DFT (PBEsol) run on Mo3InSe3 [P63/m], (0001) surface, 6.7 Å film finished: E_surf = 1.05 J/m2
r2SCAN meta-GGA run on CoAl6 [Immm], (010) surface, 7.5 Å film (remark: doubtful: it includes the strain energy of another functional's geometry) finished: E_surf = 1.27 J/m2
DFT-LDA run on B11 ZrAg [P4/nmm], (100) surface, 5.2 Å film (remark: doubtful: it includes the strain energy of another functional's geometry) finished: E_surf = 1.95 J/m2
DFT (PBE) run on EuGe2-type CaSi2 (11-20) surface [P-3m1], 7.8 Å thick film finished: E_surf = 0.79 J/m2
DFT (PBE) run on TiMo [P21/m], (001) surface, 20.2 Å film finished: E_surf = 2.21 J/m2
DFT (PBEsol) run on Hg3SeTe2 [P3m1], (11-20) surface, 9.0 Å film finished: E_surf = 0.16 J/m2
DFT (PBE) run on Ba2CdAs2 [Cmc21], (100) surface, 6.8 Å film (remark: doubtful: it includes the strain energy of another functional's geometry) finished: E_surf = 0.69 J/m2
revPBE+D3(BJ) run on theta-Al2O3 (100) surface [C2/m], 17.2 Å thick film (remark: doubtful: it includes the strain energy of another functional's geometry) finished: E_surf = 1.20 J/m2; vs experiment: Al2O3 (phase not stated): mean surface energy = 0.905 J/m² (polycrystal)
r2SCAN meta-GGA run on MgZnO2 [P4/mmm], (110) surface, 12.7 Å film finished: E_surf = 0.95 J/m2
DFT (PBEsol) run on CuZnS4 (001) surface [P21/c], 5.9 Å thick film (remark: doubtful: it includes the strain energy of another functional's geometry) finished: E_surf = 0.41 J/m2
MACE-MPA-0 (machine-learned potential) run on HfZrCO (11-20) surface [R3m], 8.1 Å thick film finished: E_surf = 2.11 J/m2
DFT (PBE) run on wurtzite ZnTe [P63mc], (11-20) surface, 4.3 Å film finished: E_surf = 0.17 J/m2; vs experiment: ZnTe (F-43m): surface energy = 0.56 J/m² ((110) face, fracture energy, fracture experiments)